DFT results

Formula; Symmetry; Functional; Remark; Maximum zone-center phonon frequency (no LO-TO splitting) [cm^-1]
SnSi₂; I4₁/amd, tetragonal; PBEsol; without LO-TO splitting; 434